r2SCAN+rVV10 with HSE06 band edges run on Ca4As3 (#55), Ca vacancy defect, site 8i at 0.09 0.74 0.27 (remark: further charges may be stable) finished: transition level above valence band (+2/0) = 0.09 eV, transition level below conduction band (+2/0) = 1.04 eV, transition level above valence band (0/-2) = 0.51 eV, transition level below conduction band (0/-2) = 0.61 eV
r2SCAN+rVV10 run on AuSbTe (C2/c), (110) surface, ending in AuTe over Sb, from the bulk band edges finished: ionization energy = 4.83 eV
r2SCAN+rVV10 run on orthorhombic antiperovskite Sr3SiO(001), 2 Sr termination above Sr finished: surface energy = 0.78 J/m2
r2SCAN run on Mg2CoIr5B2(001) (#127), Mg2CoB2 termination above 5 Ir finished: work function = 3.21 eV
HSE06 run on wolframite indium orthoniobate(001), O termination above O and InNb, from the bulk band edges finished: electron affinity = 3.30 eV
r2SCAN+rVV10 run on Sr2ZrTe4 (Pbam), (201) surface, ending in Sr over Te finished: surface energy = 0.38 J/m2
HSE06 run on BaTaF7(100) (#205), F termination above F, F (out of TaF), F, Ta (out of TaF) and F, from the bulk band edges finished: ionization energy = 12.19 eV
r2SCAN+rVV10 with HSE06 band edges run on ZnMoTeO6 (#18), O vacancy defect, site 4c at 0.15 0.28 0.57, in the growth that favours it most finished: formation energy with Fermi level at valence band top (charge +2) = -3.14 eV, formation energy with Fermi level at valence band top (charge +1) = -0.12 eV, formation energy with Fermi level at valence band top (charge -1) = 6.62 eV, formation energy with Fermi level at valence band top (charge -2) = 9.58 eV